crystal & space group & case & functional & result \\
\hline
Hf$_{8}$Ti$_{3}$Ta$_{5}$Al$_{12}$ intermetallic & No. 183 & - & r2SCAN, at 300 K with vibrations & volume at 300 K with vibrations by r2SCAN 17.79 Å³ per atom \\
CaCuZn$_{2}$ intermetallic & No. 63 & - & r2SCAN meta-GGA & resistivity at 300 K of a square wire 8 nm wide in r2SCAN 18.8 μΩ cm \\
Cu5V2O10 & P21/c & - & r2SCAN+U, with HSE06's ε∞ & static dielectric constant 11.5 \\
LaIr$_{4}$Sn$_{3}$Sb$_{9}$ (lanthanum iridium tin antimonide) & No. 146 & temperature: 300 & r2SCAN+rVV10 & lattice thermal conductivity along c at 300 K by the Boltzmann equation in r2SCAN 2.97 W/(m K) \\